DFT results

* an O vacancy with 2 Al in place of Hf and Zr beside it near the interface of orthorhombic Hf0.5Zr0.5O2(100) on amorphous SiO2, 0.3 Å into the orthorhombic Hf0.5Zr0.5O2 from interface 1: hybrid DFT (HSE06) (remark: one site in one model; this method missed its lab check) transition level above valence band of orthorhombic Hf0.5Zr0.5O2 (+2/0) 1.53 eV, transition level above valence band of orthorhombic Hf0.5Zr0.5O2 (0/-2) 4.54 eV